First-principles data

| formula | symmetry | functional | rms displacement at 298 K (V, a) [Å] | rms displacement at 298 K (V, b) [Å] | rms displacement at 298 K (V, c) [Å] | rms displacement at 298 K (Ga, a) [Å] | rms displacement at 298 K (Ga, b) [Å] | rms displacement at 298 K (Ga, c) [Å] |
|---|---|---|---|---|---|---|---|---|
| V3GaN | Cmcm, No. 63 | DFT-r2SCAN | 0.059 | 0.078 | 0.067 | 0.082 | 0.064 | 0.065 |